DFT results

compound & symmetry & case & method & remark & volume [Å³ per atom] \\
\hline
tetragonal Ba2TlVO6 & I4/m & - & r²SCAN & doubtful & 14.0 \\
orthorhombic MgZr3N & Pmmm & biaxial ε∥ = -1.2%, (100) plane & GGA-PBEsol & - & 18.3 \\